Calculated properties

DFT (r2SCAN) gives non-polar orthorhombic (Pbcn) HfO2 with Y on 6.25% of the cation sites and compensating vacancies on 1.56% of the O sites, with the dopants filling adjacent cation planes in turn, normal to the polar phase's c axis (Hf<sub>30</sub>Y<sub>2</sub>O<sub>63</sub> supercell, cell shape and volume relaxed to zero stress) a shortest edge of the pseudocubic cell of 4.944 Å, a middle edge of the pseudocubic cell of 5.230 Å and a longest edge of the pseudocubic cell of 5.711 Å.